First-principles data

With MACE-MPA-0 (machine-learned potential), we obtain for Ge5SSe3Te (R3m, no. 160) (at 1.5 GPa) (remark: doubtful: this method may have relaxed the cell to another structure than the given one; without LO-TO splitting) an ω_max(Γ) of 204 cm^-1.